First-principles data

crystal; case; theory; result
α-cristobalite SiO2(101) with 2.4 OSiMe3 and 2.4 OH per nm²; etch step (*O)Si(CH3)3 + H2O(g) → (*O)Si(CH3)2(OH) + CH4(g) (H2O replacing CH3), 1.63 nm² cell; r²SCAN+rVV10; "zero-point correction to the activation barrier from the adsorbed state -0.13 eV; zero-point vibrational energy correction to the TS energy, with separated reactants as the zero of energy -0.01 eV; zero-point vibrational energy correction to the adsorption energy before reaction 0.12 eV; difference in zero-point vibrational energy between the separated products and the separated reactants 0.03 eV"
Si(100)-(2×1), with one F on each dimer atom; "etch step (*Si)GeF3 + *Si-F → *Si + *Si + GeF4(g) (GeF4 leaving, with a neighbour's F; once the site has reacted with 2 F2; Ge in place of the reacting Si atom), 1.18 nm² cell"; r²SCAN+rVV10; "zero-point energy correction to the barrier height -0.05 eV; zero-point contribution to ΔE_rxn to the separated products -0.06 eV"